{"formula": "barium fluoride", "sg": "Fm-3m", "case": "fluorite lattice, pulled along [100], free to deform laterally and in shear", "xc": "r²SCAN", "remark": "past the first instability in r2SCAN; on a coarse k-mesh that may miss the band edges", "band gap (at r2SCAN's highest stress) [eV]": 2.90}
{"formula": "AlN", "sg": "P63mc", "case": "cleavage through a sheet of Si on Al sites in the (10-10) plane, wurtzite structure, 1.62 Si per nm² or 1 per 4 primitive cells of the plane, neutral cell, cut between atomic planes 1.79 Å apart, with Al and N outermost on both sides", "xc": "r²SCAN", "remark": "on a k-mesh that may miss the band edges", "calculated band gap (at a rigid opening of 2.2 Å) [eV]": 0.38}
{"formula": "indium antimonide", "sg": "F-43m", "case": "under (111)[11-2] shear, all other stress components relaxed", "xc": "HSE06 on r²SCAN geometries", "remark": "on a coarse k-mesh that may miss the band edges", "band gap (at r2SCAN's highest stress) [eV]": 0.32}
{"formula": "indium phosphide", "sg": "P6_3mc", "case": "decohesion between adjacent (10-10) planes, wurtzite, cleaved across the 2.41 Å interlayer spacing, mixed In/P termination on both faces", "xc": "r²SCAN", "remark": "on a k-mesh that may miss the band edges", "calculated band gap (rigidly separated, far apart) [eV]": 0.37}